DFT results

Zr incorporated on the Al sublattice complexed with Y incorporated on the Al sublattice in corundum (Al2O3) (charge -1, spin 1, about C1 symmetry, nucleus: Al with 6 O at 1.84 to 2.02 Å, 3.55 Å from the atom with the most spin) was studied in DD-PBE0 on HSE06 geometries (remark: the isotropic part lacks core polarization), where its isotropic hyperfine parameter a for ²⁷Al equals 9.69 MHz and its ²⁷Al anisotropic hyperfine constant b (A∥ = a + 2b) equals 0.63 MHz. Within DD-PBE0 on HSE06 geometries, Zr incorporated on the Al sublattice in AlN (charge -1, spin 1, about C3v symmetry, nucleus: Al with 4 N at 1.89 to 1.92 Å, 4.58 Å from the atom with the most spin) (remark: the isotropic part lacks core polarization) is found to have an isotropic hyperfine parameter a for ²⁷Al of -2.64 MHz and a ²⁷Al anisotropic hyperfine constant b (A∥ = a + 2b) of -0.19 MHz.